With DFT-r2SCAN, we obtain for the 18 Ga atoms in a-InGaZnO (In:Ga:Zn = 1:1:2) (defect-free quenched configuration #4) (remark: not checked against measurements; a learned potential made the glass) an average initial-state Ga 1s binding energy shift of the 15 atoms coordinated by 4 O, relative to the average over all Ga atoms of -0.01 eV and an average initial-state Ga 1s binding energy shift of the 3 atoms coordinated by 5 O, relative to the average over all Ga atoms of 0.05 eV.
With RPBE//r²SCAN+rVV10, we obtain for the reaction HCl(g) → HCl(surface, split or whole) on initially bare rutile TiO2(110), after adsorbing 1.7 HCl per nm² (1.15 nm² cell) (remark: not checked against measurements; sensitive to the slab's thickness) a mean energy of reaction for building up this coverage from zero of -0.66 eV and a mean reaction energy between 0.9 nm⁻² and this coverage of -0.62 eV.
Calculations on a C atom (bonded to H and 2 C, and to Mo of the surface; C-C 1.43 to 1.45 Å, C-surface Mo 2.53 Å) of intact adsorbed pyridine on adsorbate-free Mo (110) facet (surface coverage 0.89 nm⁻²) with r²SCAN on r²SCAN+rVV10 geometries yield a Bader effective charge of carbon in the ground state of -0.27 e, a final-state Bader charge of C, including the core-hole charge of -1.25 e and an adsorbate Bader electron gain in the core-hole state (overstates charge transfer) of 0.83.
Calculations on a Si dangling bond (backed by three Si) near the interface of SiO2 on Si(001) (model 3) (0.8 Å into the Si from interface 2, total charge 0, reaction: Si• + H2 → Si-H + H) with DFT-HSE06 (remark: one path at one site in one model; the end is hardly a minimum; this method missed its lab check) yield a reverse barrier of 0.01 eV and an E_FS − E_IS of 1.08 eV.
With DFT-PBEsol, we obtain for Ag ad-cluster of 4 atoms on Pt(111) (adsorbed without reacting with the surface) (remark: the same calculation in r2SCAN+rVV10 missed its lab check) an energy of the heaped or upright form less the flat-lying form of 0.69 eV.
Calculations on lithium incorporated on the zinc sublattice next to nitrogen incorporated on the oxygen sublattice in monoclinic GaInO4Zn (P2/m) (Ga and Zn ordered in rows, charge -1, spin 1/2, on the O site with 2 Ga and 2 Zn at a mean 2.03 Å, about Cs symmetry, nucleus: O with 1 Zn at 2.05 Å and 3 In at 2.15 Å, 2.9 Å from the atom with the most spin) with PBEsol on HSE06 geometries yield a ¹⁷O isotropic hyperfine coupling constant of -7.24 MHz, an anisotropic part b of the ¹⁷O hyperfine interaction (A∥ = a_iso + 2b) of -4.60 MHz, an electric quadrupole interaction constant eQV_zz/h of O-17 of 0.59 MHz and a ∫(ρ↑ − ρ↓) dV over the atom's Voronoi cell of 0.026 electrons.
Calculations on the gas-phase ion-pair formation e⁻ + RhBr3 → RhBr2⁺ + Br⁻ + e⁻ with PBE0-D3(BJ)//ωB97X-D3(BJ) (remark: not checked against measurements; a ground state's spin is unsure) yield a thermochemical reaction threshold ΔE(0 K) of 7.99 eV.
Calculations on the reaction Mo(CO)6 → Mo(CO)5* + CO* at a full inhibitor layer of butanal (bound by butanal → C4H7O* + ½ H2; 4.0 per nm²) on bare W(110) (1.48 nm² cell) with optB88-vdW//r²SCAN+rVV10 (remark: not checked against measurements; the inhibitors move aside, over an unknown barrier) yield a ΔE, separated reactants → adsorbed products of -0.49 eV.
With r²SCAN+rVV10, we obtain for the reaction Si-H* + SiMe3(NMe2) → Si-SiMe3* + HNMe2 (ligand exchange on a hydrogen-ended surface) on Si(110) terminated by one H atom per outermost Si atom (in-plane supercell area 1.25 nm²) a product-state bond length of the newly formed Si–Si bond of 2.40 Å.
Calculations on the surface reaction cyclo[CCCHCHCHCH](ads) → cyclo[CCCCHCHCH](ads) + H(ads) on Rh(211) with optB88-vdW//rev-vdW-DF2 (remark: not checked against measurements) yield a reaction energy for separately adsorbed reactants and products of 0.26 eV.
With DFT-PBEsol, we obtain for a perovskite-type SrTiO3/BaTiO3 superlattice with (111) interfaces (alternating 1 and 1 cation layers, stress-free, space group R3m) (remark: not checked against measurements) a softest optical mode frequency at Γ (40 atoms per cell, LO-TO splitting not included) of 85 cm⁻¹ and a highest Γ-point optical phonon frequency (40-atom cell, without LO-TO splitting) of 794 cm⁻¹.
With LAK on r²SCAN geometries, we obtain for a Ga atom (bonded to 4 O at 1.83 to 1.97 Å) in a-InGaZnO (In:Ga:Zn = 2:1:2) (defect-free quenched configuration #3) (remark: such values missed their lab check; a learned potential made the glass) a ⁷¹Ga quadrupolar coupling constant C_Q of 26.8 MHz.
Calculations on a free-standing (11-20) film of 5 cation layers cut from α (corundum, R-3c) Al2O3 (indexed on a 4.8 × 4.8 × 13.0 Å cell, bare) with r²SCAN+rVV10 (remark: not checked against measurements; the k-mesh can miss a band edge) yield an electron affinity from the bulk CBM, averaged over both surfaces of 1.65 eV.
Calculations on an ordered monolayer of the sulfonic acid C18H38O3S (R-SO3H → RSO3* + ½ H2, R = octadecyl) on Ru(0001) (clean surface) (grafting density 3.97 molecules/nm², 1 per simulation cell) with optB88-vdW on rev-vdW-DF2 geometries (remark: not checked against measurements) yield a ΔE_rxn per molecule (vs uncoated surface + gas, negative if favourable) of -3.94 eV.
With r²SCAN+rVV10, we obtain for an inhibitor layer of butylphosphonic acid (bound by BuPO3H2 + OH* → PC4H10O3* + H2O) on methylated amorphous SiO2 with 2.8 Si-CH3/nm² and 1.4 OH/nm² (model of SiOCH) (in-plane cell area 1.45 nm²) (remark: this method missed its lab check on layers' densities and losses; another form might fill its gaps; one patch of a glass that a learned potential made; the slab may have a lower form) a differential reaction energy per molecule between coverages of 0 and 0.7 nm⁻² of -0.58 eV and a differential reaction energy per molecule between coverages of 0.7 and 1.4 nm⁻² of 0.41 eV.
Calculations on a surface Cu atom (bonded to 9 Cu, and to O of the adsorbate; 0.1 Å above the adsorbate-free surface's top heavy atom) beside the adsorbed product of the step MoO2Cl* → MoO2* + Cl* (earlier: MoO2Cl2 dissociates at its bond to Cl) on adsorbate-free Cu (111) facet (surface coverage 1.14 nm⁻²) with RPBE ΔSCF on r²SCAN+rVV10 geometries (remark: its lab check passed, but had no case like this; the product may have lower forms) yield a Cu 2p3/2 BE (vs. E_F, one-point calibration to experiment) of 932.48 eV and a ΔBE(Cu 2p3/2) vs. the substrate peak of -0.33 eV.
With DFT (LDA), we obtain for ZrO2 (polar orthorhombic Pca2₁) doped with Sc on 6.25% of the cation sublattice and charge-balanced by vacancies on 1.56% of O sites (+3% biaxial strain relative to the polar phase's (111) plane, lowest-energy orientation for this phase, one Zr30Sc2O63 SQS cell) (remark: not checked against measurements; the polar phase is strongly distorted; the best-oriented polar phase is strongly distorted) a ΔE relative to the polar Pca2_1 film of 0.0 meV per formula unit.
With PBEsol + dilute-defect thermodynamics, we obtain for cubic AlRu (Pm-3m) (off-stoichiometric, +0.2 at.% Ru) (remark: the same calculation in r2SCAN missed its lab check on diffusion in compounds; uses lower magnetic states in which it wasn't relaxed) an E_a,eff(V_Al, 300 °C), formation plus migration of 4.74 eV, an E_a,eff(V_Ru, 300 °C), formation plus migration of 4.38 eV, an Arrhenius activation energy of Al antisite-vacancy pair diffusion at 300 °C, including defect formation and migration of 6.73 eV, an Arrhenius activation energy of Ru antisite-vacancy pair diffusion at 300 °C, including defect formation and migration of 4.02 eV and an apparent activation energy for interstitial-mediated diffusion at 300 °C, Ru interstitial, formation plus migration of 5.02 eV.
Calculations on a random distribution of interstitial nitrogen in orthorhombic Si2Ti (Fddd) (c = 2.9/100 per lattice site, no phonons, direction-averaged) with r²SCAN + Kubo-Greenwood on PBEsol geometries (remark: not checked against measurements) yield a residual (zero-temperature) resistivity of 44.0 μΩ·cm and a ratio of residual resistivity ρ_0 to defect content of 15 μΩ cm per % of sites.
Calculations on parallel-stacked bilayer InSe switched from AbbA BccB to AbbA CaaC by interlayer sliding (biaxial strain of +1%, stacking sequence read from the bottom up, capital letters denote anions) with optB86b-vdW (remark: not checked against measurements; sensitive to the choice of valence shells) yield a shear domain wall energy γ_DW from the Frenkel-Kontorova model of 0.652 eV/nm, a tensile-type domain boundary energy (Frenkel-Kontorova) of 1.067 eV/nm and a tensile domain wall width (Frenkel-Kontorova model) of 5.32 nm.
Calculations on one Ta atom on free-standing monolayer GaSe with one Se vacancy in the upper face (at its deepest site) with r²SCAN+rVV10 (remark: the atom pulls one of the sheet's from its place) yield a z coordinate relative to the sheet's mid-plane of 0.13 Å, a net Bader charge of Ta of 0.81 e, a Ta magnetic moment (Hirshfeld) of 0.57 μB, a net spin moment of 1 μB, a distance of closest approach between Ta and Ga atoms of 2.51 Å and a distance of closest approach between Ta and Se atoms of 2.80 Å.
Calculations on nitrogen incorporated on the oxygen sublattice next to an oxygen monovacancy in hexagonal La2O3 (lowest-energy structure taken separately for each charge) with DD-r²SCAN (remark: not checked against measurements) yield a relaxation volume ΔV_rel of the 0 charge state of 6.1 Å^3.
With B2GP-PLYP-D3(BJ)//ωB97X-D3(BJ), we obtain for gaseous CoCp(N2) (name: (cyclopentadienyl)(dinitrogen)cobalt) (remark: not checked against measurements) an ionization energy (adiabatic) of 7.35 eV and an adiabatic electron affinity EA_ad of 0.07 eV.
Calculations on lanthanum incorporated on the hafnium sublattice next to the hydrogen interstitial in monoclinic HfO2 (P21/c) (spin magnetic moments of 1 and 0 μB in charge states +1 and 0, respectively, metastable in charge state 0) with DFT-r2SCAN (remark: one charge would lose its carrier to a band; from an extrapolated curve; such values missed their lab check) yield a Franck–Condon relaxation energy in charge state +1 after a vertical transition from charge state 0 of 0.97 eV and a Huang–Rhys factor in charge state +1, starting from the geometry of charge state 0 of 37.
With PBE0-D3(BJ) on r²SCAN+rVV10 geometries, we obtain for the reaction Si-O + HF → Si-F + H-O of one molecule with one Si-O bond in organosilicate glass (SiCOH) with CH2 as a quarter of its bridges (modelled as Si32C16O48H32) (at one 1.62 Å bond picked for a low transition state, with the attacked Si bonded to 3 O and 1 C, and the leaving O to 2 Si at an angle of 127° to the bond) (remark: not checked against measurements; the glass is a bond-switching model) a ΔE(free molecule + empty glass → pre-reaction complex) of -0.52 eV.
Calculations on cubic NTa (Fm-3m) (tensile loading in the [100] direction, uniaxial stress state) with DFT-r2SCAN (remark: in r2SCAN the structure is unstable, or nearly so, even before it's strained) yield a transverse strain along [010] at 12.5% tensile strain of -2.2 %, a transverse strain along [010] at 13.8% tensile strain of -2.4 % and a transverse strain along [010] at 15% tensile strain of -2.6 %.
Calculations on the aqueous cleavage of the Sn-O bond of Sn(OH)3-OSn(OH)2CH3 (a cluster model of a tin-oxo resist) by F⁻ (3 added explicit waters, c(etchant) = 1 mol/L, via initial addition of the new group to the metal) with ωB97M-V/SMD//B3LYP-D4 (remark: this method missed its lab check; the metal has fewer neighbors than in many solids, so may react far more easily than its film; the metal may hold too few waters; ωB97M-V's barriers on metals are below measured ones; forms with a further bridge, which can be much lower, were left out) yield a Gibbs free energy barrier at 25 °C (largest rise from the reactants or any preceding minimum) of 50.5 kJ mol⁻¹ and a common logarithm of the transition-state theory (TST) rate per bond per second in 1 molar etchant at 25 °C of 3.9.
Calculations on tetragonal (P42/nmc) HfO2 with Y on 6.25% of the cation sites and compensating vacancies on 1.56% of the O sites (clamped to the polar phase's (001) plane at 0% biaxial strain, in its own lowest orientation, one quasi-random Hf30Y2O63 cell) with DFT-r2SCAN (remark: not checked against measurements; the tetragonal cell is distorted, and is tetragonal only on average) yield an average ion-clamped dielectric constant ε_∞ of 4.63.
Calculations on the aqueous equilibrium [Hf(OH)6]²⁻ + H2O2 ⇌ [Hf(O2)(OH)4(H2O)]²⁻ + H2O (ligand, in any protonation state: peroxide) with PBE0-D3(BJ)/SMD//B3LYP-D4 with 12 explicit outer waters (remark: not checked against measurements, and ωB97M-V/SMD's mean absolute error on binding constants is 1.8 log units; a structure keeps a stray imaginary mode) yield a common logarithm of the reaction equilibrium constant at 25 °C of 5.0.
With r²SCAN+rVV10, we obtain for SiH3(NMe2) adsorbed on a free monolayer of WSe2 (not dissociated, surface concentration 0.66E14 cm-2) a surface deformation energy of 0.00 eV, an adsorbate deformation energy of 0.01 eV, an interaction energy of the strained adsorbate and surface in the distortion/interaction analysis of -0.45 eV and a dispersion component of the adsorption energy from the nonlocal correlation functional of -0.32 eV.
Calculations on a parallel bilayer of PtSe2 on HfSe2 in AbC AbC stacking (sites lettered from the bottom, anions in capitals, strained to a common lattice) with HSE06 on r²SCAN+rVV10 geometries (remark: not checked against measurements) yield a highest valence-band energy minus the top-side vacuum energy, at 0.24 of the way from the Γ point to the K point of -6.062 eV, a layer-resolved VBM weight (layer 1, numbered bottom to top) of 25 %, a layer-resolved VBM weight (layer 2, numbered bottom to top) of 75 %, an E_CBM(M) − E_vac (top side) of -4.938 eV, a proportion of the conduction-band-edge state localised in layer 1 from the bottom of 99 % and a proportion of the conduction-band-edge state localised in layer 2 from the bottom of 1 %.
With ωB97X-D3(BJ), we obtain for the reactant complex of the gas-phase reaction MoH2Cp2 + Si(OH)(OSiH3)3 → MoHCp2(OH) + SiH(OSiH3)3 (singlet; second reactant: a molecular model of a lone silanol; surface modeled: silica) a Si–H separation for the bond created by the reaction of 2.92 Å and a Mayer bond index of the Si-H bond that the reaction creates of 0.03.